At the LAK on r²SCAN geometries level, an O atom (bonded to 3 Ga and 1 Zn; 2.65 Å from the defect) at an O vacancy holding one H (charge +1; as H on metal; the missing O was bonded to 1 In, 2 Ga and 1 Zn; nearest metals Ga at 1.9 Å, Zn at 2.1 Å, In at 2.3 Å, Ga at 2.5 Å and Ga at 2.9 Å) in glassy InGaZnO4 (remark: such values missed their lab check; a learned potential made the glass) shows a nuclear quadrupole coupling constant C_Q of ¹⁷O of -2.86 MHz.